Crystal & Symmetry & Method & Permittivity at 633 nm (ε1) & Permittivity at 633 nm (ε2) \\
\hline
MgIrPdGa & Pmmm & r²SCAN & -3.4 & 14 \\